Calculated properties

## W2Mo2RuRhCo10 in Imm2
WC results
remark: doubtful: it includes the strain energy of another functional's geometry
ΔE_mix vs. Amm2 WMoRhCo5 and Amm2 WMoRuCo5: 0.403 meV atom⁻¹